According to r²SCAN, orthorhombic Mn2CoRh [Immm] has a site magnetic moment (max.) of 3.68 μ_B, a Js of 0.00 T, a magnitude of the spin polarization at the Fermi level of 0.00 % and an energy of the lowest non-ferromagnetic order relative to the ferromagnetic state of -50 meV per magnetic atom.
According to r2SCAN+rVV10, MoPt3P5 [P-3] has a site magnetic moment (max.) of 0.92 μ_B, a Js of 0.04 T, a magnitude of the spin polarization at the Fermi level of 10 % and an energy of the lowest non-ferromagnetic order relative to the ferromagnetic state of 14 meV per magnetic atom.
At the r2SCAN+U level, La2FeAlO6 [R-3] shows a site magnetic moment (max.) of 4.00 μ_B, a Js of 0.00 T and an energy of the lowest non-ferromagnetic order relative to the ferromagnetic state of -12 meV per magnetic atom.
According to r2SCAN+U, tetragonal Sr3MnO5 [P4/mmm] has a site magnetic moment (max.) of 2.50 μ_B, a Js of 0.00 T and an energy of the lowest non-ferromagnetic order relative to the ferromagnetic state of -73 meV per magnetic atom.
At the r2SCAN+U level, MnGeO2(BO3) [P21/c] (remark: the magnetic order is undecided) shows a site magnetic moment (max.) of 3.43 μ_B, a Js of 0.64 T and an energy of the lowest non-ferromagnetic order relative to the ferromagnetic state of 0.0 meV per magnetic atom.
According to r²SCAN, trigonal Y5N4 [P-3m1] has a site magnetic moment (max.) of 0.37 μ_B, a Js of 0.01 T, a magnitude of the spin polarization at the Fermi level of 3 % and an energy of the lowest non-ferromagnetic order relative to the ferromagnetic state of 11 meV per magnetic atom.
According to r²SCAN, trigonal Fe2Rh3Si [P-3m1] has a site magnetic moment (max.) of 3.31 μ_B, a Js of 0.00 T, a magnitude of the spin polarization at the Fermi level of 0.00 % and an energy of the lowest non-ferromagnetic order relative to the ferromagnetic state of -70 meV per magnetic atom.
At the r²SCAN level, triclinic In2MoO3 [P-1] (remark: the magnetic order is undecided) shows a site magnetic moment (max.) of 0.17 μ_B, a Js of 0.00 T, a magnitude of the spin polarization at the Fermi level of 8 % and an energy of the lowest non-ferromagnetic order relative to the ferromagnetic state of -2 meV per magnetic atom.